r²SCAN+rVV10 gives the Pt$_3$Te$_4$(0001)/YAlO$_3$(110) interface (remark: this method failed a lab check: work of separation) an interfacial work of separation of 0.41 J/m2.
r²SCAN+rVV10 predicts that the Si$_3$Ge(112) [diamond structure (110)]/GeSb$_2$Te$_4$(0001) interface has an interfacial work of separation of 0.59 J/m2, a closest atomic contact across the interface of 2.56 angstrom and a potential step due to the interface dipole of 0.31 eV.
r²SCAN+rVV10 gives Im-3m Ir3Ge7(110) on P213 CoSi(110) an interfacial work of separation of 2.52 J/m2, a closest atomic contact across the interface of 2.27 angstrom and a contact potential V$_c$ of -0.31 eV.
r²SCAN+rVV10 gives the Ti$_3$SiC$_2$(0001)/GdVO$_4$(110) interface (remark: this method failed a lab check: work of separation) an interfacial work of separation of 2.83 J/m2.
r²SCAN+rVV10 gives I4/mmm Sr4P2O(001) on Cm AlGa3N4(010) [wurtzite (11-20)] an interfacial work of separation of 1.01 J/m2, a closest atomic contact across the interface of 2.41 angstrom and a potential step due to the interface dipole of -1.30 eV.
r²SCAN+rVV10 gives the AlGaAs$_2$(100) [zincblende (110)]/K$_2$O(111) interface an interfacial work of separation of 0.31 J/m2, a closest atomic contact across the interface of 3.33 angstrom and a potential step due to the interface dipole of 2.15 eV.
r²SCAN+rVV10 predicts that the CuS(0001)/FePt(001) interface has an interfacial work of separation of 3.77 J/m2, a closest atomic contact across the interface of 2.18 angstrom and a contact potential V$_c$ of -0.71 eV.
r²SCAN+rVV10 predicts that Mo(110) on TaN-ended Ta2N(−12−11) (ε-Fe2N structure) has an interfacial work of separation of 4.60 J/m2, a W$_{ad}$ (capped at 2γ_metal) of 4.60 J/m2, a Young contact angle θ$_Y$ of 69 deg and a vertical distance across the interface of 2.28 angstrom.
r²SCAN+rVV10 predicts that the WS$_2$(0001)/GeS(100) interface has an interfacial work of separation of 0.39 J/m2, a closest atomic contact across the interface of 3.31 angstrom and a potential step due to the interface dipole of 0.04 eV.
As measured, Pt on Al2O3 has a work of adhesion of 1.817 J/m² (solid metal, grain boundary groove). r²SCAN+rVV10 gives β-gallia-type Al$_2$O$_3$(100) covered by Pt(111) (remark: this method failed a lab check: a work of adhesion's change between two substrates) an interfacial work of separation of 0.70 J/m2, a W$_{ad}$ (capped at 2γ_metal) of 0.70 J/m2 and a Young contact angle θ$_Y$ of 132 deg.
r²SCAN+rVV10 gives Ni$_2$Si(210) covered by Au(111) an interfacial work of separation of 2.81 J/m2, a Young contact angle θ$_Y$ of 0 deg and a vertical distance across the interface of 1.84 angstrom.
r²SCAN+rVV10 gives Y$_2$SiO$_5$($\bar{1}$11) covered by Ni(111) (remark: this method failed a lab check: a work of adhesion's change between two substrates) an interfacial work of separation of 1.21 J/m2, a W$_{ad}$ (capped at 2γ_metal) of 1.21 J/m2 and a Young contact angle θ$_Y$ of 121 deg.
r²SCAN+rVV10 gives the WSi$_2$(001)/TeO$_3$(01$\bar{1}$2) interface (remark: this method failed a lab check: work of separation) an interfacial work of separation of 5.89 J/m2.
r²SCAN+rVV10 predicts that Pt$_2$Si(101) covered by Al(111) (remark: this method failed its lab check) has an interfacial work of separation of 2.73 J/m2, a W$_{ad}$ (capped at 2γ_metal) of 2.06 J/m2 and a Young contact angle θ$_Y$ of 0 deg.
r²SCAN+rVV10 gives the Nb$_3$Si(100)/AlGaN$_2$(100) [wurtzite (11-20)] interface (remark: this method failed a lab check: work of separation) an interfacial work of separation of 3.10 J/m2.
r²SCAN+rVV10 predicts that the ScAlN$_2$(010) [wurtzite (10-10)]/PbTe(100) interface has an interfacial work of separation of 1.00 J/m2, a closest atomic contact across the interface of 2.41 angstrom and a potential step due to the interface dipole of -1.41 eV.
r²SCAN+rVV10 predicts that the Ti(0001)/β-W(100) interface has an interfacial work of separation of 5.42 J/m2, a closest atomic contact across the interface of 2.40 angstrom and a contact potential V$_c$ of 0.21 eV.
r²SCAN+rVV10 predicts that the ZrS$_3$(001)/Sb$_2$Te$_3$(0001) interface has an interfacial work of separation of 0.28 J/m2, a closest atomic contact across the interface of 3.75 angstrom and a potential step due to the interface dipole of -0.01 eV.
r²SCAN+rVV10 gives CoSi$_2$(111) covered by Ru(0001) (remark: this method failed its lab check) an interfacial work of separation of 4.59 J/m2, a W$_{ad}$ (capped at 2γ_metal) of 4.59 J/m2 and a Young contact angle θ$_Y$ of 65 deg.
r²SCAN+rVV10 predicts that the YVO$_4$(110)/hexagonal GaN(10$\bar{1}$0) interface has an interfacial work of separation of 1.11 J/m2, a closest atomic contact across the interface of 1.91 angstrom and a potential step due to the interface dipole of 0.33 eV.
r²SCAN+rVV10 gives the Tc(10$\bar{1}$0)/BP(110) interface (remark: this method failed a lab check: work of separation) an interfacial work of separation of 3.87 J/m2.
r²SCAN+rVV10 predicts that the YCu$_5$(0001)/ZnTe(110) interface (remark: this method failed a lab check: work of separation) has an interfacial work of separation of 1.40 J/m2.
r²SCAN+rVV10 gives the SrHBr(001)/Sb$_2$Se$_3$(100) interface an interfacial work of separation of 0.16 J/m2, a closest atomic contact across the interface of 3.37 angstrom and a potential step due to the interface dipole of 0.10 eV.
r²SCAN+rVV10 gives the GaAs(110)/InN(11$\bar{2}$0) interface an interfacial work of separation of 1.12 J/m2, a closest atomic contact across the interface of 1.90 angstrom and a potential step due to the interface dipole of -0.02 eV.